DFT-r2SCAN run on ZrO2 [P42/nmc], tetragonal structure, in tension along [110], other stresses relaxed finished: volume change (at 1% tensile strain) = 0.6 %, volume change (at 2.5% tensile strain) = 1.6 %
DFT-PBEsol run on Co [P63/mmc], under a constant hydrostatic pressure of 8 GPa, in tension along [0001], other stresses relaxed, stress and strain counted from the hydrostatic state (remark: past the first instability in PBEsol) finished: volume change (at 27.5% tensile strain) = 18.7 %, volume change (at 30% tensile strain) = 20.6 %, volume change (at 32.5% tensile strain) = 22.5 %, volume change (at 35% tensile strain) = 24.5 %, volume change (at 37.5% tensile strain) = 26.4 %
DFT-r2SCAN run on PtAl2 [Fm-3m], fluorite-type structure, under a constant hydrostatic pressure of 4 GPa, in tension along [100], other stresses relaxed, stress and strain counted from the hydrostatic state (remark: past the first instability in r2SCAN) finished: volume change (at 40% tensile strain) = 10.0 %, volume change (at 42.5% tensile strain) = 11.1 %, volume change (at 45% tensile strain) = 12.2 %, volume change (at 47.5% tensile strain) = 13.2 %, volume change (at 50% tensile strain) = 14.3 %, volume change (at 52.5% tensile strain) = 15.5 %
DFT-r2SCAN run on VN [Fm-3m], in shear on (110) along [1-10], other stresses relaxed (remark: in r2SCAN the structure is unstable, or nearly so, even before it's strained; run without spin, though a magnetic state lies lower at the highest stress) finished: volume change (at 1.4% shear strain) = 0.0 %, volume change (at 3.5% shear strain) = 0.2 %, volume change (at 7% shear strain) = 0.8 %, volume change (at 10.5% shear strain) = 1.7 %, volume change (at 14% shear strain) = 3.0 %, volume change (at 17.5% shear strain) = 4.5 %
DFT-r2SCAN run on CoAl [Pm-3m], in biaxial tension in (111), equal strains in the plane, free along its normal (remark: run without spin, though a magnetic state lies lower at the highest stress) finished: volume change (at 24% biaxial strain) = 46.8 %
DFT-r2SCAN run on AlAs [F-43m], under a constant hydrostatic pressure of 4 GPa, in tension along [100], other stresses relaxed, stress and strain counted from the hydrostatic state (remark: past the first instability in r2SCAN) finished: volume change (at 27.5% tensile strain) = 12.9 %, volume change (at 30% tensile strain) = 14.2 %, volume change (at 32.5% tensile strain) = 14.4 %, volume change (at 35% tensile strain) = 14.0 %
r2SCAN+rVV10 run on P [Cmce], black-phosphorus-type structure, axes a < c < b, in tension along [001], other stresses relaxed finished: volume change (at 15% tensile strain) = 13.3 %, volume change (at 17.5% tensile strain) = 15.2 %, volume change (at 20% tensile strain) = 16.8 %, volume change (at 22.5% tensile strain) = 17.9 %, volume change (at 25% tensile strain) = 18.7 %, volume change (at 27.5% tensile strain) = 18.3 %
DFT-r2SCAN run on RuSi [Pm-3m], in shear on (001) along [100], other stresses relaxed (remark: past the first instability in r2SCAN) finished: volume change (at 35% shear strain) = 9.7 %
DFT-r2SCAN run on CaO [Fm-3m], in tension along [110], other stresses relaxed finished: volume change (at 1% tensile strain) = 0.6 %, volume change (at 2.5% tensile strain) = 1.4 %, volume change (at 5% tensile strain) = 2.8 %, volume change (at 7.5% tensile strain) = 4.3 %, volume change (at 10% tensile strain) = 5.9 %, volume change (at 12.5% tensile strain) = 7.5 %
DFT-r2SCAN run on GaSb [F-43m], in tension along [221], other stresses relaxed finished: volume change (at 1% tensile strain) = 0.6 %, volume change (at 2.5% tensile strain) = 1.5 %, volume change (at 5% tensile strain) = 3.1 %, volume change (at 7.5% tensile strain) = 4.6 %, volume change (at 10% tensile strain) = 6.1 %, volume change (at 12.5% tensile strain) = 7.5 %